{"formula": "a regular Si-N bond near the interface of nitrided SiO2 on the polar faces of 4H-SiC", "case": "0.3 Å into the amorphous SiO2 from interface 1, the Si face, (0001), of 4H-SiC against nitrided SiO2, total charge 0, reaction: Si-N + NH3 → Si-NH2 + H-N", "xc": "hybrid DFT (HSE06)", "remark": "one path at one site in one model; not checked against measurements", "E_IS relative to neutral site + NH₃(g) [eV]": 0.24, "E_FS relative to neutral site + NH₃(g) [eV]": 2.51}